Simulation summary

When Mn<sub>2</sub>BiTiO<sub>6</sub> [R3, rhombohedral] is calculated with DFT (PBEsol), the density is 6.693 g/cm³, the mean distance to the nearest neighbour is 1.983 Å, the lattice constant a is 5.239 Å, the lattice constant c is 14.49 Å and the mean distance from the Mn site to its 6 nearest neighbours is 2.080 Å.
We ran DFT (PBEsol) on AlY<sub>3</sub>N<sub>4</sub> [Pm, monoclinic] and found that its transverse speed of sound in a polycrystal is 2.942 km/s and its elastic Debye temperature is 396.7 K.
When HfSe<sub>2</sub> [P4<sub>2</sub>/nmc, tetragonal] is calculated with DFT-LDA (remark: without LO-TO splitting), the highest zone-center phonon frequency is 237 cm⁻¹.
We ran SevenNet-0 (machine-learned potential) on NaLiTaNbO6 [R3] and found that its elastic constant C44 is 42.21 GPa, its Poisson's ratio (Hill average) is 0.280, its longitudinal speed of sound in a polycrystal is 5.400 km/s, its transverse speed of sound in a polycrystal is 2.983 km/s and its elastic Debye temperature is 434.6 K.